DFT results

crystal & system & method & remark & result \\
\hline
interstitial F near the Si$_{4}$O$_{5}$N$_{2}$/Si(001) interface & 0.6 Å into the amorphous Si4O5N2 from interface 2, bonded to 1 Si at charge +1, bonded to 1 Si at charge -1 & HSE06 & one site in one model; includes a wider rearrangement of the stack; its rebonding leaves an atom further out short of a bond; the defect moves or rebonds away from this site; this method missed its lab check & effective correlation energy U (charge 0) 0.45 eV \\
O vacancy near the interface of HfO$_{2}$ on SiO$_{2}$ on Si(110) & 0.2 Å into the amorphous SiO2 from interface 1, the upper (110) face of Si against SiO2, at a site bonded to 2 Si & HISS & one site in one model; not converged with the cell's size; the same calculation in HSE06 missed its lab check & effective correlation energy U (charge +1) -2.63 eV; effective correlation energy U (charge -1) -1.69 eV \\
a Ga vacancy near the interface of Al2O3 on As-terminated In0.5Ga0.5As(001) & 5.4 Å into the In0.5Ga0.5As from interface 1, the upper As-terminated (001) face of In0.5Ga0.5As against Al2O3, at a site bonded to 4 As & HSE06 & one site in one model; not converged with the cell's size; this method missed its lab check & effective correlation energy U (charge -2) -0.08 eV \\
N_O defect near the interface between amorphous Al$_{2}$O$_{3}$ and the amorphous InGa$_{3}$Zn$_{2}$O$_{8}$ beneath it & 1.1 Å into the amorphous InGa3Zn2O8 from interface 1, at a site bonded to 2 Ga + 1 In & HISS & one site in one model; includes a wider rearrangement of the stack; not converged with the cell's size; the same calculation in HSE06 missed its lab check & effective correlation energy U (charge +2) 0.52 eV; effective correlation energy U (charge +1) -0.28 eV; effective correlation energy U (charge 0) -0.47 eV \\
near-interfacial nitrogen vacancy in the Al$_{2}$O$_{3}$/Al$_{0.25}$Ga$_{0.75}$N(0001) system & 0.9 Å into the Al0.25Ga0.75N from interface 2, the N face, (000-1), of Al0.25Ga0.75N against Al2O3, at a site bonded to 1 Al + 3 Ga & r²SCAN & one site in one model; the same calculation in HSE06 missed its lab check & effective correlation energy U (charge +1) 2.55 eV; effective correlation energy U (charge 0) 0.45 eV \\
interstitial O near the SiO$_{2}$/GaN interfaces on both polar faces & 5.1 Å into the GaN from interface 2, the N face, (000-1), of GaN against SiO2, bonded to 4 Ga at charge +2, bonded to 3 Ga at charge -2 & HISS & one site in one model; includes a wider rearrangement of the stack; the defect moves or rebonds away from this site; the same calculation in HSE06 missed its lab check & effective correlation energy U (charge +1) 0.11 eV; effective correlation energy U (charge 0) 1.89 eV \\
a Ga vacancy near the interface of pseudomorphic Al0.5Ga0.5N on GaN(0001) & 4.1 Å into the Al0.5Ga0.5N from interface 1, the Ga face, (0001), of GaN against Al0.5Ga0.5N, at a site bonded to 4 N & TASK & one site in one model; the defect moves or rebonds away from this site; not converged with the cell's size; the same calculation in HSE06 missed its lab check & effective correlation energy U (charge +3) 0.96 eV \\
an O vacancy near the interface of amorphous La2O3 on amorphous HfO2 & 2.3 Å into the amorphous La2O3 from interface 1, at a site bonded to 4 La & HSE06 & one site in one model; includes a wider rearrangement of the stack; a lower structure may be missing; this method missed its lab check & effective correlation energy U (charge +1) -0.10 eV \\
O_C near the interface of SiO$_{2}$ with the polar (0001) and (000-1) faces of 4H-SiC & 0.5 Å into the 4H-SiC from interface 1, the Si face, (0001), of 4H-SiC against SiO2, at a site bonded to 4 Si & r²SCAN & one site in one model; its depth differs with its charge; the same calculation in HSE06 missed its lab check & effective correlation energy U (charge +1) 0.58 eV \\
Hf on Si's site near the interface of monoclinic HfO2(001) on amorphous SiO2 & 1.6 Å into the amorphous SiO2 from interface 2, at a site bonded to 4 O & HISS & one site in one model; includes a wider rearrangement of the stack; its depth differs with its charge; the same calculation in HSE06 missed its lab check & effective correlation energy U (charge 0) 6.19 eV \\
regular N atom (as a self-trapping site) near the interface of SiO2 on Si3N4 & 3.1 Å into the amorphous Si3N4 from interface 1, at a site bonded to 3 Si & TASK & one site in one model; the same calculation in HSE06 missed its lab check & effective correlation energy U (charge -1) 0.85 eV \\
an O vacancy near the interface of Al2O3 on In-terminated InP(001) & 5.8 Å into the amorphous Al2O3 from interface 2, the lower cation-terminated (001) face of InP against Al2O3, at a site bonded to 3 Al & r²SCAN & one site in one model; a nearby site is lower; a lower state of another sort isn't counted; not converged with the cell's size; a lower structure may be missing; the same calculation in HSE06 missed its lab check & effective correlation energy U (charge +1) 0.40 eV \\
interstitial oxygen near the interface between amorphous HfO$_{2}$ and monolayer WS$_{2}$ & 0.3 Å into the monolayer WS2 from interface 1, bonded to 3 Hf at charge +1, bonded to 3 Hf at charge -2 & r2SCAN+rVV10 & one site in one model; includes a wider rearrangement of the stack; the defect moves or rebonds away from this site; not converged with the cell's size; its depth differs with its charge; the same calculation in HSE06 missed its lab check & effective correlation energy U (charge 0) 3.09 eV; effective correlation energy U (charge -1) -1.84 eV \\
nitrogen substituting for oxygen in amorphous indium gallium zinc oxide (In:Ga:Zn = 2:3:1) & at an O site originally bonded to Ga at 1.98 Å, In at 2.14 Å, In at 2.20 Å, In at 2.28 Å & HISS & a learned potential made the glass; not checked against measurements, and a related check on crystals missed; a single hole may be bound too weakly; one site in one model & effective correlation energy U -1.87 eV \\
Ga on Si's site near the interface of Si3N4 on the polar faces of GaN & 5.0 Å into the amorphous Si3N4 from interface 2, the N face, (000-1), of GaN against Si3N4, at a site bonded to 4 N & HISS & one site in one model; involves a charge at which the stack's own anions bond to each other; the same calculation in HSE06 missed its lab check & effective correlation energy U (charge 0) 0.29 eV \\
Au on Si's site near the interface of pseudomorphic Si0.75Ge0.25 on Si(001) & 2.1 Å into the Si0.75Ge0.25 from interface 1, at a site bonded to 4 Si & HSE06 & one site in one model & effective correlation energy U (charge 0) 0.27 eV; effective correlation energy U (charge -1) 0.58 eV \\